Simulation summary

An O atom (bonded to 1 In and 2 Ga; 2.91 Å from the defect) at an O vacancy holding one H (charge +1; as H on metal; the missing O was bonded to 3 In; nearest metals In at 2.0 Å, In at 2.2 Å, In at 2.3 Å, Ga at 3.2 Å and Zn at 3.6 Å) in low-density a-InGaZnO<sub>4</sub> model with ρ = 4.75 g·cm⁻³ was studied in r²SCAN (remark: not checked against measurements; a learned potential made the glass; without the cell's charged background, about 0.2 eV higher per unit of positive charge; with the core hole its sign may differ), where its initial-state O 1s binding-energy shift (relative to its element's mean in the defect-free film) equals 0.62 eV and its initial-state O 1s binding-energy shift (relative to the same atom without the defect) equals 0.16 eV.